Relaxed structures from a DFT study of a Ga vacancy near the interface of SiO2 on the polar faces of GaN

They can include metastable forms and reference structures, such as a clean host or a free molecule. Learned potentials proposed many of the starting structures, and made any amorphous part.

A periodic cell (Ga157H12N150O146Si66, charge +3), relaxed in HSE06:
531
Lattice="11.0371 11.4701 0 -11.9201 11.4701 0 0.483 -0.349 25.1699" pbc="T T T"
N -9.177 8.859 0.449
N 2.285 8.867 0.414
N -3.029 7.216 0.503
N -3.462 18.684 0.517
N -6.89 11.121 0.616
N 4.582 11.14 0.582
N -2.106 4.198 0.696
N 3.212 5.744 0.723
N 0.101 6.494 0.701
N -6.074 8.021 0.69
N 5.405 8.02 0.705
N -2.537 15.657 0.708
N 5.798 16.367 0.739
N 2.776 17.217 0.716
N -0.324 17.958 0.72
N 0.995 3.478 0.842
N -0.783 9.575 0.819
N 1.436 11.945 0.836
N -5.68 16.356 0.766
N -1.21 21.044 0.827
N -1.171 1.207 0.904
N -3.766 10.357 0.853
N 7.716 10.37 0.861
N -10.037 11.94 0.858
N -1.616 12.669 0.907
N -4.727 13.399 0.907
N 6.748 13.421 0.889
N 0.562 14.951 0.852
N -7.82 14.195 0.967
N 3.66 14.211 0.954
Ga -3.476 5.447 1.248
Ga 1.855 7.085 1.222
Ga -1.242 7.749 1.236
Ga -7.409 9.354 1.216
Ga 4.045 9.381 1.157
Ga -3.904 16.903 1.225
Ga -1.655 19.216 1.232
Ga -0.369 4.755 1.343
Ga 4.984 6.203 1.349
Ga -4.289 8.553 1.316
Ga 7.204 8.564 1.29
Ga -10.448 10.097 1.312
Ga 1.01 10.109 1.292
Ga 6.301 11.613 1.344
Ga -8.208 12.353 1.347
Ga 3.261 12.377 1.322
Ga 1.439 18.543 1.258
Ga -2.509 2.45 1.422
Ga 2.747 3.992 1.405
Ga -5.168 11.584 1.383
Ga -2.948 13.906 1.435
Ga 2.315 15.481 1.426
Ga -0.798 16.22 1.359
Ga 4.549 17.685 1.363
Ga 0.557 1.713 1.491
Ga -2.034 10.9 1.485
Ga 9.465 10.909 1.468
Ga 0.113 13.185 1.487
Ga -6.051 14.645 1.508
Ga 5.425 14.677 1.512
N -3.432 5.507 3.248
N 1.865 7.069 3.218
N -1.247 7.79 3.233
N -7.399 9.328 3.224
N 4.047 9.36 3.165
N -3.855 16.963 3.24
N -1.664 19.258 3.239
N -0.344 4.735 3.312
N 4.964 6.258 3.347
N -4.304 8.545 3.275
N 7.191 8.554 3.294
N 0.999 10.09 3.26
N 6.29 11.621 3.317
N -8.253 12.369 3.339
N 3.216 12.385 3.31
N -0.782 16.206 3.327
N 4.532 17.739 3.309
N 1.448 18.529 3.252
N 0.571 21.549 3.285
N 0.574 1.686 3.42
N 2.746 3.969 3.352
N -2.077 10.857 3.413
N 9.426 10.864 3.405
N -5.181 11.597 3.351
N 0.127 13.162 3.413
N -2.981 13.916 3.397
N 8.5 13.92 3.383
N -6.066 14.654 3.436
N 5.412 14.679 3.429
N 2.313 15.464 3.363
Ga 5.359 8.112 3.758
Ga -2.12 4.256 3.947
Ga 3.13 5.766 3.853
Ga 0.086 6.537 3.881
Ga -2.99 7.271 3.922
Ga -6.076 8.059 3.914
Ga -9.137 8.825 3.926
Ga 2.313 8.839 3.896
Ga -0.754 9.553 3.929
Ga 7.639 10.389 3.879
Ga 4.52 11.117 3.924
Ga 1.456 11.861 3.947
Ga -5.579 16.436 3.896
Ga 2.768 17.252 3.94
Ga -0.316 18 3.896
Ga -3.387 18.713 3.86
Ga -1.178 21.024 3.936
Ga -1.199 1.193 4.009
Ga 0.974 3.48 3.981
Ga -5.175 5.014 3.966
Ga -3.854 10.318 3.96
Ga -6.946 11.083 3.955
Ga -10.018 11.853 3.958
Ga -1.638 12.643 4.014
Ga -4.736 13.363 4.005
Ga 6.734 13.4 3.99
Ga -7.854 14.15 3.991
Ga 3.628 14.167 3.986
Ga 0.555 14.951 3.987
Ga -2.538 15.705 3.957
N 5.374 8.097 5.798
N 0.986 3.469 5.923
N -2.119 4.25 5.906
N 3.174 5.76 5.855
N 0.109 6.527 5.865
N -2.988 7.283 5.89
N -6.068 8.058 5.892
N -9.144 8.836 5.896
N 2.326 8.83 5.853
N -0.745 9.563 5.885
N -3.857 10.329 5.921
N 7.627 10.358 5.895
N -6.948 11.098 5.926
N 4.536 11.11 5.882
N -10.036 11.855 5.922
N 1.444 11.856 5.904
N 6.722 13.397 5.934
N 3.623 14.175 5.939
N 0.544 14.94 5.924
N -2.568 15.726 5.926
N -5.619 16.477 5.917
N 5.852 16.483 5.917
N 2.774 17.242 5.891
N -0.333 18.002 5.884
N -3.421 18.734 5.89
N -1.191 21.029 5.905
Ga 4.948 6.288 6.007
N -1.645 12.639 5.966
N 9.832 12.637 5.967
N -4.763 13.399 5.954
N -7.853 14.177 5.96
Ga 7.169 8.567 6.066
Ga 0.585 1.675 6.548
Ga 2.73 3.985 6.542
Ga -0.349 4.739 6.516
Ga 1.869 7.064 6.473
Ga -1.231 7.803 6.516
Ga -2.076 10.819 6.533
Ga 9.415 10.831 6.529
Ga 6.279 11.625 6.538
Ga 3.195 12.379 6.544
Ga -2.987 13.915 6.527
Ga 8.483 13.934 6.525
Ga -6.08 14.681 6.548
Ga 5.399 14.703 6.537
Ga 2.301 15.472 6.548
Ga -0.773 16.204 6.521
Ga 1.462 18.515 6.498
Ga -1.647 19.27 6.532
Ga -3.44 5.518 6.579
Ga -4.305 8.551 6.559
Ga -7.377 9.314 6.567
Ga 4.052 9.364 6.574
Ga 0.996 10.091 6.562
Ga -5.178 11.594 6.557
Ga -8.28 12.362 6.556
Ga 0.147 13.145 6.554
Ga -3.874 16.974 6.584
Ga 4.532 17.749 6.562
Ga 0.567 21.554 6.575
N 1.922 7.049 8.407
N 1.48 18.523 8.43
N 0.608 1.663 8.512
N 2.714 4.01 8.495
N -0.342 4.715 8.466
N -3.455 5.511 8.545
N -1.236 7.807 8.474
N -4.295 8.556 8.525
N -7.365 9.319 8.545
N 4.051 9.388 8.464
N 0.991 10.089 8.534
N -2.058 10.804 8.484
N 9.425 10.798 8.489
N -5.173 11.599 8.519
N 6.309 11.617 8.5
N -8.284 12.383 8.514
N 3.194 12.395 8.492
N 0.157 13.14 8.512
N -3.013 13.911 8.463
N 8.472 13.92 8.459
N -6.09 14.726 8.514
N 5.389 14.714 8.487
N 2.266 15.49 8.491
N -0.782 16.191 8.472
N 4.538 17.748 8.528
N -1.69 19.27 8.502
N -3.912 16.973 8.577
N 0.55 21.559 8.561
N 6.83 8.405 8.709
N 5.85 7.916 8.919
Ga -1.196 1.202 9.014
Ga 0.101 6.537 8.989
Ga -1.644 12.619 9.008
Ga -0.251 17.98 9.013
Ga -2.122 4.229 9.121
Ga 2.363 8.825 9.123
Ga -6.946 11.124 9.13
Ga 4.51 11.109 9.114
Ga -4.748 13.362 9.141
Ga 6.697 13.463 9.127
Ga -7.885 14.191 9.101
Ga 3.597 14.204 9.058
Ga -2.489 15.621 9.143
Ga 1.889 20.269 9.146
Ga 0.928 3.437 9.197
Ga -2.984 7.285 9.193
Ga -6.027 8.026 9.202
Ga -0.737 9.546 9.205
Ga -3.808 10.327 9.163
Ga -10.018 11.859 9.239
Ga 1.465 11.859 9.209
Ga 0.545 14.916 9.189
Ga 5.813 16.465 9.237
Ga 2.774 17.242 9.177
Ga 2.873 5.709 9.308
Ga 7.729 10.664 9.288
Ga -1.176 21.014 9.255
Ga -3.183 18.535 9.386
Ga -5.41 16.194 9.471
N 0.246 6.515 10.851
N -1.689 12.647 10.881
N 9.786 12.632 10.887
N 3.545 14.224 10.941
N -0.237 17.992 10.875
N -7.93 14.226 10.978
N -2.117 4.204 11.053
N 3.265 5.762 11.114
N 2.392 8.791 11.058
N -3.733 10.363 11.106
N 7.736 10.364 11.134
N -6.948 11.146 11.111
N 4.534 11.131 11.085
N -4.8 13.426 11.082
N 6.682 13.42 11.069
N -2.569 15.676 11.074
N 2.781 17.232 11.099
N 1.931 20.27 11.091
N 0.898 3.424 11.21
N -2.964 7.268 11.165
N -5.994 8.048 11.216
N -0.677 9.479 11.243
N 0.448 14.892 11.206
N 5.776 16.422 11.245
N -3.391 18.73 11.248
N -9.997 11.875 11.287
N 1.488 11.87 11.264
N -5.681 16.396 11.338
N -1.132 20.95 11.283
Ga 4.181 9.283 11.442
Ga -7.347 9.33 11.481
Ga -0.379 4.849 11.609
N 5.504 8.042 11.563
Ga -0.804 16.306 11.622
Ga 0.422 1.563 11.724
Ga -1.125 7.593 11.67
Ga -1.932 10.897 11.678
Ga 9.547 10.905 11.742
Ga -5.115 11.609 11.7
Ga 6.31 11.64 11.727
Ga 3.307 12.501 11.712
Ga -0.007 13.026 11.709
Ga -2.989 13.862 11.67
Ga 8.476 13.889 11.658
Ga 5.272 14.59 11.731
Ga 2.714 3.98 11.83
Ga -3.458 5.449 11.766
Ga 1.901 7.042 11.794
Ga -8.18 12.498 11.751
Ga -6.212 14.538 11.82
Ga 2.277 15.458 11.79
Ga 1.463 18.467 11.785
Ga -1.531 19.069 11.777
Ga -4.207 8.614 11.884
Ga -10.367 10.031 11.94
Ga 1.125 10.026 11.907
Ga -3.869 16.905 11.878
Ga 7.239 8.624 11.989
Ga 4.474 17.733 11.961
Ga 4.933 6.312 12.072
O -0.847 6.062 13.04
O -1.297 17.521 13.074
O -0.945 11.818 13.164
O 10.521 11.832 13.192
O -7.05 13.522 13.241
O 4.469 13.513 13.192
H 1.713 6.873 13.3
H 2.276 15.386 13.317
H 1.193 18.421 13.29
H 2.706 3.986 13.354
O -5.265 11.337 13.441
O -2.953 13.479 13.43
O 8.529 13.502 13.419
O -3.271 5.297 13.546
O 6.255 11.284 13.45
O 1.521 9.733 13.641
O -3.701 16.749 13.638
O -4.095 8.959 13.665
O 7.641 9.022 13.716
O -9.996 9.778 13.677
O 4.346 17.856 13.774
O 4.767 6.183 13.88
Si -1.865 5.595 14.247
Si -2.077 12.404 14.25
Si 9.399 12.459 14.277
Si -2.274 17.041 14.31
Si -4.403 10.375 14.398
Si 7.146 10.391 14.443
O -2.962 11.121 14.706
O 8.519 11.214 14.81
Si 4.545 13.88 14.807
O 3.208 8.047 14.888
Si 2.418 9.46 14.942
Si -6.961 13.905 14.857
O -5.829 15.082 14.906
O 5.642 15.09 14.877
O 2.693 19.522 14.906
O -1.303 4.284 14.973
Si -9.09 9.482 14.968
O -7.915 10.611 14.98
O 3.573 10.607 14.978
O -1.703 15.712 14.978
Si 3.483 18.126 15.117
Si 3.922 6.629 15.184
O -1.863 6.848 15.263
O -8.408 14.422 15.334
O 3.097 14.37 15.321
O 2.381 16.927 15.289
O -2.266 18.287 15.329
O 2.757 5.506 15.416
O -0.864 1.728 15.47
O -1.322 13.137 15.467
O 0.989 3.512 15.742
O 6.139 10.227 15.709
O -5.359 10.264 15.709
O 5.012 12.643 15.716
O 0.578 14.918 15.699
O -6.517 12.663 15.764
Si 2.079 15.472 15.93
Si -0.577 3.243 15.972
Si 2.493 4.024 15.996
O -4.094 5.827 16.018
Si -6.737 11.07 16.001
Si 4.766 11.059 15.981
Si -0.986 14.647 15.962
O -4.533 17.31 16.059
Si -5.119 15.78 16.195
Si 6.348 15.774 16.172
O 1.537 9.515 16.28
O 1.09 21.034 16.315
Si -2.959 6.937 16.44
O -6.698 6.767 16.524
Si -3.385 18.406 16.485
O 4.784 6.761 16.587
O -3.291 8.511 16.666
O 8.204 8.509 16.697
O -3.978 14.777 16.724
O 7.469 14.758 16.72
O -0.972 9.841 16.849
O -1.416 21.328 16.876
O -6.276 15.897 17.322
O 5.189 15.911 17.297
O -1.135 3.37 17.497
Si -2.447 9.633 17.494
Si 0.502 9.561 17.494
Si 9.034 9.642 17.525
O -7.231 10.795 17.509
O 4.279 10.798 17.495
O -1.54 14.794 17.488
O 2.212 15.596 17.507
Si 0.055 21.053 17.528
O 2.671 4.059 17.573
O -3.351 10.96 17.685
O 8.122 10.961 17.714
Si 4.834 17.401 17.849
Si 5.285 5.909 17.897
O -2.359 6.448 17.858
O -2.789 17.921 17.902
Si -2.663 3.202 18.071
Si -3.07 14.658 18.07
O 0.535 8.145 18.298
O 0.098 19.628 18.315
O -10.573 10.787 18.547
O 0.921 10.772 18.505
O -4.87 6.434 18.668
O 6.621 6.397 18.721
O -3.331 13.272 18.831
O 8.142 13.285 18.843
Si 2.322 16.335 18.919
O 3.634 17.291 18.917
Si 2.764 4.844 18.963
O 4.086 5.786 18.963
O -2.09 9.181 19.011
O 9.399 9.193 19.041
Si -7.025 11.284 19.041
Si 4.46 11.28 19.029
Si -3.894 11.77 18.996
Si 7.584 11.783 19.019
O -3.136 4.36 19.108
Si -3.343 5.968 19.058
O -3.526 15.81 19.123
Si -3.766 17.414 19.094
O 1.474 5.785 19.207
O -5.482 11.729 19.154
O 5.997 11.733 19.177
O 1.029 17.262 19.21
O -7.909 12.62 19.308
O 3.57 12.612 19.281
Si 0.999 7.282 19.59
Si 0.565 18.759 19.603
O 2.476 15.115 19.943
O 2.901 3.648 20.015
O -7.436 10.038 20.02
O 4.043 10.03 20.001
Si 0.765 11.319 20.029
Si -10.716 11.32 20.075
O 2.273 8.03 20.241
O 1.213 12.859 20.247
O 1.658 1.386 20.298
O -3.312 11.066 20.34
Si -8.787 13.556 20.307
Si 2.69 13.558 20.268
O 1.841 19.502 20.254
O -2.876 6.628 20.446
Si -2.029 10.094 20.353
Si 9.447 10.103 20.386
O 8.17 11.081 20.365
O -0.767 11.091 20.463
O 10.712 11.092 20.52
O -3.305 18.076 20.484
O -0.239 7.117 20.646
O -0.673 18.603 20.663
Si -8.596 9.364 20.942
Si 2.876 9.366 20.921
O 1.693 10.458 21.028
O -9.784 10.45 21.06
Si -1.701 7.361 21.284
Si -2.134 18.834 21.302
O -1.976 8.947 21.475
O -2.435 20.414 21.5
O -7.961 13.655 21.692
O 3.499 13.66 21.662
O -6.552 11.517 22.343
O 4.918 11.529 22.319
O -8.229 8.931 22.475
O 3.24 8.935 22.459
O -1.823 6.755 22.814
Si -7.084 12.942 22.815
Si 4.381 12.957 22.792
O -2.247 18.232 22.835
O -5.747 8.961 23.418
O 5.727 8.966 23.436
O 4.928 4.487 23.515
O -0.417 4.585 23.54
O 1.116 7.65 23.503
O 4.486 15.97 23.494
O 0.69 19.116 23.531
O -1.705 2.231 23.625
O -3.117 4.42 23.637
O 2.328 5.051 23.572
O -5.884 13.714 23.598
O -2.156 13.705 23.627
O 5.582 13.723 23.575
O -0.858 16.062 23.554
O 1.89 16.508 23.567
O -4.509 6.567 23.655
O 6.976 6.565 23.665
O 0.669 12.673 23.742
O -3.554 15.907 23.677
O 1.127 1.186 23.75
O 4.281 6.916 23.816
O -3.166 8.64 23.831
Si 2.272 8.714 23.752
Ga -5.872 10.697 23.778
O -1.572 10.653 23.846
Ga 5.602 10.715 23.751
O -4.134 11.231 23.837
O 7.348 11.226 23.83
O 3.824 18.395 23.815
Si 1.859 20.168 23.781
Ga 0.753 5.902 23.898
Si -2.955 7.055 23.926
O 8.307 8.633 23.862
O -9.832 10.193 23.893
O 1.625 10.209 23.863
O 9.912 10.65 23.857
O 3.255 12.495 23.94
Ga 6.159 15.485 23.946
Ga 0.331 17.365 23.916
Si -3.388 18.517 23.936
Si -1.691 3.772 24.037
O -8.21 12.486 23.965
Si -2.123 15.24 24.05
Ga -5.315 15.471 23.954
Ga -0.621 0.899 24.087
Si 3.777 5.391 24.084
Si -5.745 7.56 24.087
Si 5.739 7.559 24.089
Ga -1.074 12.366 24.091
Si 3.337 16.863 24.085
Si 1.862 11.756 24.243
Si -3.038 10.168 24.251
Si 8.445 10.17 24.253
Si -9.603 11.742 24.264
H 1.48 3.066 24.99
H -0.364 9.352 24.974
H 7.204 13.051 25.034
H 1.052 14.549 25
H -0.773 20.816 24.981
H -4.268 13.008 25.052
H -7.249 13.855 25.122
H 4.23 13.888 25.109
